bare h-La2O3(0001), surface O atom (bonded to 6 La; 2.1 Å below the surface's top heavy atom; one of 9 alike)
functional: r²SCAN+rVV10
shortest bond length O-La: 2.71 Å
longest bond length O-La: 2.72 Å